DFT results

When a substitutional Cd impurity (CdSi) in Si-I (ground-state configuration in each charge state) is calculated with r2SCAN meta-GGA (remark: the spin is unsure), the algebraically smallest eigenvalue of Pij, the elastic dipole tensor, in the 0 charge state (positive if the crystal expands) is 3.2 eV, the intermediate principal elastic dipole component, charge 0 (sign convention: positive = expansive) is 4.2 eV and the P1 in the 0 charge state (elastic dipole principal values ordered P1 ≥ P2 ≥ P3, positive for dilatation of the crystal) is 10.8 eV.

We ran DFT (PBEsol) on a Ti interstitial (Ti_i) in wurtzite GaN (No. 186) (in the lowest-energy configuration along its migration path) (remark: the supercell may bias an open shell's anisotropy; not checked against measurements) and found that its lowest eigenvalue of the elastic dipole tensor in charge state +2, with the Fermi level at the VBM (positive for lattice expansion) is 9.4 eV, its middle of the three eigenvalues of the elastic dipole P, charge state q = +2, Fermi level pinned at the VBM, P > 0 for expansion is 21.5 eV and its largest principal elastic dipole component, q = +2, Fermi level referenced to and set at the VBM (positive sign for lattice dilation) is 21.5 eV.

When the H–Ge complex (H_i–Ge_La) in A-La2O3 (ground-state configuration in each charge state) is calculated with r2SCAN meta-GGA (remark: not checked against measurements), the lowest eigenvalue of the elastic dipole tensor in charge state +2, with the Fermi level at the VBM (positive for lattice expansion) is -7.1 eV, the middle of the three eigenvalues of the elastic dipole P, charge state q = +2, Fermi level pinned at the VBM, P > 0 for expansion is -4.9 eV and the largest principal elastic dipole component, q = +2, Fermi level referenced to and set at the VBM (positive sign for lattice dilation) is 8.8 eV.

When a Ga interstitial (Ga_i) in HfZrO4 (No. 7) (atomically ordered alloy, minimum-energy site along the migration pathway) is calculated with r2SCAN meta-GGA (remark: a rival form or path lies close; not checked against measurements), the lowest eigenvalue of the elastic dipole tensor in charge state +1, with the Fermi level at the VBM (positive for lattice expansion) is 15.4 eV, the middle of the three eigenvalues of the elastic dipole P, charge state q = +1, Fermi level pinned at the VBM, P > 0 for expansion is 17.4 eV and the largest principal elastic dipole component, q = +1, Fermi level referenced to and set at the VBM (positive sign for lattice dilation) is 20.5 eV.

When Mg on Ga's site in beta-Ga2O3 (C2/m) (in its lowest form at each charge) is calculated with DD-r2SCAN (remark: the supercell may bias an open shell's anisotropy; not checked against measurements), the lowest eigenvalue of the elastic dipole tensor in charge state +1, with the Fermi level at the VBM (positive for lattice expansion) is 4.3 eV, the middle of the three eigenvalues of the elastic dipole P, charge state q = +1, Fermi level pinned at the VBM, P > 0 for expansion is 7.3 eV and the largest principal elastic dipole component, q = +1, Fermi level referenced to and set at the VBM (positive sign for lattice dilation) is 8.6 eV.

When the O–B complex (OC–BSi) in zinc-blende SiC (ground-state configuration in each charge state) is calculated with r2SCAN meta-GGA (remark: not checked against measurements), the lowest eigenvalue of the elastic dipole tensor in charge state +1, with the Fermi level at the VBM (positive for lattice expansion) is -15.6 eV, the middle of the three eigenvalues of the elastic dipole P, charge state q = +1, Fermi level pinned at the VBM, P > 0 for expansion is -15.6 eV and the largest principal elastic dipole component, q = +1, Fermi level referenced to and set at the VBM (positive sign for lattice dilation) is 3.6 eV.

We ran RPBE on Ga on Ru's site next to a vacancy of Ru in hcp Ru (P63/mmc) (in the lowest form on its migration path) (remark: a rival form or path lies close; the same calculation in PBEsol missed its lab check) and found that its minimum principal component of the elastic dipole tensor (positive = expansive) is -6.4 eV, its intermediate eigenvalue of the elastic dipole tensor (positive for lattice expansion) is -6.3 eV and its maximum eigenvalue of the elastic dipole tensor Pij (positive = expansive) is -2.4 eV.

When a Si-for-Y substitution (SiY) in cubic Y2O3 (ground-state configuration in each charge state) is calculated with r2SCAN meta-GGA (remark: not checked against measurements), the lowest eigenvalue of the elastic dipole tensor in charge state +1, with the Fermi level at the VBM (positive for lattice expansion) is -13.5 eV, the middle of the three eigenvalues of the elastic dipole P, charge state q = +1, Fermi level pinned at the VBM, P > 0 for expansion is -12.8 eV and the largest principal elastic dipole component, q = +1, Fermi level referenced to and set at the VBM (positive sign for lattice dilation) is -8.2 eV.

When the Ti–N complex (TiHf–NO) in HfO2 (No. 29) (ground-state configuration in each charge state) is calculated with DD-r2SCAN (remark: not checked against measurements), the lowest eigenvalue of the elastic dipole tensor in charge state -1, with the Fermi level at the VBM (positive for lattice expansion) is -4.3 eV, the middle of the three eigenvalues of the elastic dipole P, charge state q = -1, Fermi level pinned at the VBM, P > 0 for expansion is -2.9 eV and the largest principal elastic dipole component, q = -1, Fermi level referenced to and set at the VBM (positive sign for lattice dilation) is 1.7 eV.

When a Nb-for-Si substitution (NbSi) in alpha-quartz SiO2 (No. 154) (ground-state configuration in each charge state) is calculated with r2SCAN meta-GGA (remark: the supercell may bias an open shell's anisotropy; not checked against measurements), the lowest eigenvalue of the elastic dipole tensor in charge state -1, with the Fermi level at the VBM (positive for lattice expansion) is 1.6 eV, the middle of the three eigenvalues of the elastic dipole P, charge state q = -1, Fermi level pinned at the VBM, P > 0 for expansion is 4.4 eV and the largest principal elastic dipole component, q = -1, Fermi level referenced to and set at the VBM (positive sign for lattice dilation) is 8.7 eV.

When Co on Ti's site in C54 TiSi2 (Fddd) is calculated with r2SCAN meta-GGA (remark: not checked against measurements), the minimum principal component of the elastic dipole tensor (positive = expansive) is -9.1 eV, the intermediate eigenvalue of the elastic dipole tensor (positive for lattice expansion) is -7.4 eV and the maximum eigenvalue of the elastic dipole tensor Pij (positive = expansive) is -5.1 eV.

We ran r2SCAN meta-GGA on the H–Mg complex (H_i–Mg_Al) in alpha-Al2O3 (No. 167) (ground-state configuration in each charge state) (remark: not checked against measurements) and found that its algebraically smallest eigenvalue of Pij, the elastic dipole tensor, in the 0 charge state (positive if the crystal expands) is 5.9 eV, its intermediate principal elastic dipole component, charge 0 (sign convention: positive = expansive) is 11.5 eV and its P1 in the 0 charge state (elastic dipole principal values ordered P1 ≥ P2 ≥ P3, positive for dilatation of the crystal) is 12.5 eV.

We ran HSE06 hybrid DFT on a P-for-O substitution (PO) in B4 ZnO (ground-state configuration in each charge state) (remark: not checked against measurements) and found that its algebraically smallest eigenvalue of Pij, the elastic dipole tensor, in the 0 charge state (positive if the crystal expands) is 10.5 eV, its intermediate principal elastic dipole component, charge 0 (sign convention: positive = expansive) is 13.3 eV and its P1 in the 0 charge state (elastic dipole principal values ordered P1 ≥ P2 ≥ P3, positive for dilatation of the crystal) is 13.7 eV.

We ran r2SCAN meta-GGA on a F interstitial (F_i) in zinc-blende SiGe (No. 216) (atomically ordered alloy, minimum-energy site along the migration pathway) (remark: not checked against measurements) and found that its lowest eigenvalue of the elastic dipole tensor in charge state -1, with the Fermi level at the VBM (positive for lattice expansion) is 1.6 eV, its middle of the three eigenvalues of the elastic dipole P, charge state q = -1, Fermi level pinned at the VBM, P > 0 for expansion is 4.3 eV and its largest principal elastic dipole component, q = -1, Fermi level referenced to and set at the VBM (positive sign for lattice dilation) is 4.3 eV.

When the Y–O complex (YAl–ON) in wurtzite AlN (No. 186) (ground-state configuration in each charge state) is calculated with r2SCAN meta-GGA (remark: not checked against measurements), the lowest eigenvalue of the elastic dipole tensor in charge state +1, with the Fermi level at the VBM (positive for lattice expansion) is 11.1 eV, the middle of the three eigenvalues of the elastic dipole P, charge state q = +1, Fermi level pinned at the VBM, P > 0 for expansion is 14.1 eV and the largest principal elastic dipole component, q = +1, Fermi level referenced to and set at the VBM (positive sign for lattice dilation) is 17.8 eV.

We ran DFT (PBEsol) on a Ga-for-Al substitution (GaAl) in L12 Al3Sc (No. 221) (remark: not checked against measurements) and found that its minimum principal component of the elastic dipole tensor (positive = expansive) is -0.6 eV, its intermediate eigenvalue of the elastic dipole tensor (positive for lattice expansion) is -0.6 eV and its maximum eigenvalue of the elastic dipole tensor Pij (positive = expansive) is -0.4 eV.

When a Re-for-Al substitution (ReAl) in θ-CuAl2 (No. 140) is calculated with RPBE (remark: not checked against measurements), the minimum principal component of the elastic dipole tensor (positive = expansive) is -6.9 eV, the intermediate eigenvalue of the elastic dipole tensor (positive for lattice expansion) is -2.8 eV and the maximum eigenvalue of the elastic dipole tensor Pij (positive = expansive) is -0.4 eV.

We ran r2SCAN meta-GGA on F on O's site next to a vacancy of Si in Si2N2O (Cmc21) (in its lowest form at each charge) (remark: the supercell may bias an open shell's anisotropy; not checked against measurements) and found that its lowest eigenvalue of the elastic dipole tensor in charge state -2, with the Fermi level at the VBM (positive for lattice expansion) is 2.7 eV, its middle of the three eigenvalues of the elastic dipole P, charge state q = -2, Fermi level pinned at the VBM, P > 0 for expansion is 8.4 eV and its largest principal elastic dipole component, q = -2, Fermi level referenced to and set at the VBM (positive sign for lattice dilation) is 11.7 eV.

When the O–W complex (O_i–W_In) in InGaZnO4 (No. 10) (ordered-cation model, ground-state structure for each q) is calculated with DD-r2SCAN (remark: not checked against measurements), the lowest eigenvalue of the elastic dipole tensor in charge state +1, with the Fermi level at the VBM (positive for lattice expansion) is -0.5 eV, the middle of the three eigenvalues of the elastic dipole P, charge state q = +1, Fermi level pinned at the VBM, P > 0 for expansion is 8.5 eV and the largest principal elastic dipole component, q = +1, Fermi level referenced to and set at the VBM (positive sign for lattice dilation) is 17.2 eV.

We ran HSE06 hybrid DFT on a Co interstitial (Co_i) in zinc-blende BN (in the lowest-energy configuration along its migration path) (remark: a rival form or path lies close; not checked against measurements) and found that its algebraically smallest eigenvalue of Pij, the elastic dipole tensor, in the 0 charge state (positive if the crystal expands) is 17.7 eV, its intermediate principal elastic dipole component, charge 0 (sign convention: positive = expansive) is 51.9 eV and its P1 in the 0 charge state (elastic dipole principal values ordered P1 ≥ P2 ≥ P3, positive for dilatation of the crystal) is 51.9 eV.

When the vacancy–Al complex (VCu–AlCu) in fcc Cu (in the lowest-energy configuration along its migration path) is calculated with DFT (PBEsol) (remark: a rival form or path lies close; this method missed its lab check), the minimum principal component of the elastic dipole tensor (positive = expansive) is -2.1 eV, the intermediate eigenvalue of the elastic dipole tensor (positive for lattice expansion) is -1.7 eV and the maximum eigenvalue of the elastic dipole tensor Pij (positive = expansive) is -1.0 eV.

When the N–F complex (NO–FO) in c-In2O3 (ground-state configuration in each charge state) is calculated with HSE06 hybrid DFT (remark: the supercell may bias an open shell's anisotropy; not checked against measurements), the lowest eigenvalue of the elastic dipole tensor in charge state +1, with the Fermi level at the VBM (positive for lattice expansion) is 3.1 eV, the middle of the three eigenvalues of the elastic dipole P, charge state q = +1, Fermi level pinned at the VBM, P > 0 for expansion is 4.1 eV and the largest principal elastic dipole component, q = +1, Fermi level referenced to and set at the VBM (positive sign for lattice dilation) is 8.2 eV.

When a Fe-for-Ti substitution (FeTi) in anatase TiO2 (No. 141) (ground-state configuration in each charge state) is calculated with HSE06 hybrid DFT (remark: the supercell may bias an open shell's anisotropy; not checked against measurements), the lowest eigenvalue of the elastic dipole tensor in charge state -2, with the Fermi level at the VBM (positive for lattice expansion) is 3.8 eV, the middle of the three eigenvalues of the elastic dipole P, charge state q = -2, Fermi level pinned at the VBM, P > 0 for expansion is 11.8 eV and the largest principal elastic dipole component, q = -2, Fermi level referenced to and set at the VBM (positive sign for lattice dilation) is 11.8 eV.

We ran DD-r2SCAN on interstitial Ta in β-Si3N4 (P63/m) (in its lowest form at each charge) (remark: the supercell may bias an open shell's anisotropy; not checked against measurements) and found that its lowest eigenvalue of the elastic dipole tensor in charge state +2, with the Fermi level at the VBM (positive for lattice expansion) is 3.8 eV, its middle of the three eigenvalues of the elastic dipole P, charge state q = +2, Fermi level pinned at the VBM, P > 0 for expansion is 7.9 eV and its largest principal elastic dipole component, q = +2, Fermi level referenced to and set at the VBM (positive sign for lattice dilation) is 7.9 eV.